Computed values

Crystal, Symmetry, Case, Method, Remark, Isotropic ²⁹Si hyperfine coupling a [MHz], Axial ²⁹Si hyperfine coupling b (A∥ = a + 2b) [MHz]
4H-carborundum, "P6₃mc, no. 186", "point defect Re(Si), 4H polytype, charge 0, spin 1/2, on the hexagonal site of Si, about Cs symmetry, nucleus: Si with 4 C at 1.88 to 1.90 Å, 3.1 Å from the atom with the most spin, mean of 2 alike", DD-PBE0 on HSE06 geometries, a mean over unlike nuclei or directions; the isotropic part lacks core polarization, -45.1, -3.81